Computed values

Within r2SCAN, the 10 O atoms (those within 4 Å of the defect) at an O vacancy (charge +2; the missing O was bonded to 1 In, 1 Ga and 1 Zn; nearest metals Zn at 1.9 Å, In at 2.2 Å, Ga at 2.5 Å, Ga at 3.2 Å and Ga at 3.3 Å) in InGaZnO₄ in a low-density amorphous state at 4.75 g/cm³ (remark: not checked against measurements; a learned potential made the glass; without the cell's charged background, about 0.2 eV higher per unit of positive charge) is found to have an average defect-induced change in the initial-state O 1s binding energy of the same atoms of 0.52 eV.